Computed values

gaseous SiClI, name: chloroiodosilylene by B2GP-PLYP-D3(BJ)//ωB97X-D3(BJ) -> vertical ionization potential 9.28 eV, AIE 8.98 eV
gaseous Co(OAc)2, name: bis(acetato)cobalt by PBE0-D3(BJ)//ωB97X-D3(BJ) (remark: not checked against measurements) -> vertical ionization potential 9.34 eV, AIE 8.54 eV, VEA 0.19 eV, adiabatic electron affinity including structural rearrangement of the anion 0.99 eV, vertical detachment energy of the rearranged anion 2.19 eV
gaseous Si(OMe)2, name: dimethoxosilicon by ωB97M-V//ωB97X-D3(BJ) (remark: not checked against measurements) -> vertical ionization potential 9.24 eV, AIE 8.60 eV
gaseous TiCpBr2, name: dibromo(cyclopentadienyl)titanium by r2SCAN-D4//ωB97X-D3(BJ) (remark: not checked against measurements) -> vertical ionization potential 7.49 eV, AIE 7.44 eV, VEA 1.24 eV, adiabatic electron affinity (AEA) 1.54 eV, anion VDE 1.77 eV
gaseous Ti(NH2), name: amidotitanium by B2GP-PLYP-D3(BJ)//ωB97X-D3(BJ) (remark: not checked against measurements) -> vertical ionization potential 6.23 eV, AIE 6.22 eV, VEA 0.63 eV, adiabatic electron affinity (AEA) 0.68 eV, anion VDE 0.68 eV
gaseous SiMe4, name: tetramethylsilane by ωB97M-V//ωB97X-D3(BJ) (remark: not checked against measurements) -> vertical ionization potential 10.40 eV, AIE 9.32 eV
gaseous HfCpBr3, name: tribromo(cyclopentadienyl)hafnium by r2SCAN-D4//ωB97X-D3(BJ) (remark: not checked against measurements) -> vertical ionization potential 9.03 eV, AIE 8.88 eV, VEA 0.58 eV, adiabatic electron affinity (AEA) 0.94 eV, anion VDE 1.28 eV
gaseous Ru(C6H6)(C4H6), name: (benzene)(butadiene)ruthenium by B2GP-PLYP-D3(BJ)//ωB97X-D3(BJ) (remark: not checked against measurements) -> vertical ionization potential 7.18 eV, AIE 6.63 eV
gaseous ClF3, name: chlorine trifluoride by B2GP-PLYP-D3(BJ)//ωB97X-D3(BJ) (remark: not checked against measurements) -> vertical ionization potential 13.21 eV, AIE 12.51 eV, VEA 1.17 eV, adiabatic electron affinity (AEA) 3.50 eV, anion VDE 5.45 eV
gaseous BF3(NCMe), name: (acetonitrile)trifluoroboron by CCSD(T)//ωB97X-D3(BJ) (remark: not checked against measurements) -> vertical ionization potential 13.83 eV, adiabatic ionization potential (cation consists of loosely bound fragments) 12.20 eV, adiabatic electron affinity (AEA) 0.63 eV, anion VDE 2.30 eV
gaseous Mg(EtCp), name: (ethylcyclopentadienyl)magnesium by B2GP-PLYP-D3(BJ)//ωB97X-D3(BJ) (remark: not checked against measurements) -> vertical ionization potential 6.63 eV, AIE 6.43 eV, VEA 0.68 eV, adiabatic electron affinity (AEA) 0.99 eV, anion VDE 1.24 eV
gaseous Rh(NH3), name: amminerhodium by CCSD(T)//ωB97X-D3(BJ) (remark: not checked against measurements; spin-contaminated) -> vertical ionization potential 6.03 eV, AIE 6.05 eV
gaseous Rh(MeCp), name: (methylcyclopentadienyl)rhodium by r2SCAN-D4//ωB97X-D3(BJ) (remark: not checked against measurements) -> vertical ionization potential 6.38 eV, AIE 6.19 eV, VEA 0.76 eV, adiabatic electron affinity (AEA) 0.77 eV, anion VDE 0.83 eV
gaseous OF, name: oxygen monofluoride by CCSD(T)//ωB97X-D3(BJ) (remark: not checked against measurements) -> vertical ionization potential 12.89 eV, VEA 1.76 eV, anion VDE 2.48 eV
gaseous CaF, name: calcium monofluoride by CCSD(T)//ωB97X-D3(BJ) (remark: not checked against measurements) -> vertical ionization potential 5.89 eV, AIE 5.82 eV, VEA 1.04 eV, adiabatic electron affinity (AEA) 1.06 eV, anion VDE 1.09 eV
gaseous SiH(NH2), name: amidohydridosilicon by r2SCAN-D4//ωB97X-D3(BJ) (remark: not checked against measurements) -> vertical ionization potential 8.60 eV, AIE 8.23 eV
gaseous InCl2, name: indium dichloride by PBE0-D3(BJ)//ωB97X-D3(BJ) (remark: not checked against measurements) -> vertical ionization potential 9.13 eV, AIE 8.14 eV, VEA 2.63 eV, adiabatic electron affinity (AEA) 3.21 eV, anion VDE 3.61 eV
gaseous MgCp(SMe), name: (cyclopentadienyl)(methanethiolato)magnesium by B2GP-PLYP-D3(BJ)//ωB97X-D3(BJ) (remark: not checked against measurements) -> vertical ionization potential 8.22 eV, AIE 8.02 eV, adiabatic electron affinity (AEA) 0.25 eV, anion VDE 0.98 eV
gaseous BCl(AsH3), name: (arsine)chloroboron by PBE0-D3(BJ)//ωB97X-D3(BJ) (remark: not checked against measurements; the neutral has a lower form) -> vertical ionization potential 8.91 eV, AIE 6.98 eV, adiabatic electron affinity including structural rearrangement of the anion 3.41 eV
gaseous SiMe3(CF3), name: trimethyl(trifluoromethyl)silane by r2SCAN-D4//ωB97X-D3(BJ) (remark: not checked against measurements) -> vertical ionization potential 10.47 eV, AIE 9.45 eV
gaseous nPr, name: propyl radical by CCSD(T)//ωB97X-D3(BJ) (remark: not checked against measurements) -> vertical ionization potential 8.38 eV, adiabatic IP (cation undergoes rearrangement) 7.28 eV
gaseous SnH2Me, name: dihydrido(methyl)tin by PBE0-D3(BJ)//ωB97X-D3(BJ) (remark: not checked against measurements) -> vertical ionization potential 7.91 eV, AIE 7.11 eV, VEA 1.04 eV, adiabatic electron affinity (AEA) 1.65 eV, anion VDE 2.06 eV
gaseous ZrOF, name: fluorooxozirconium by r2SCAN-D4//ωB97X-D3(BJ) (remark: not checked against measurements) -> vertical ionization potential 7.26 eV, AIE 7.19 eV, VEA 1.15 eV, adiabatic electron affinity (AEA) 1.34 eV, anion VDE 1.37 eV
gaseous SiMe(CF3), name: methyl(trifluoromethyl)silicon by PBE0-D3(BJ)//ωB97X-D3(BJ) (remark: not checked against measurements) -> vertical ionization potential 9.20 eV, AIE 8.66 eV, VEA 1.29 eV, anion VDE 1.59 eV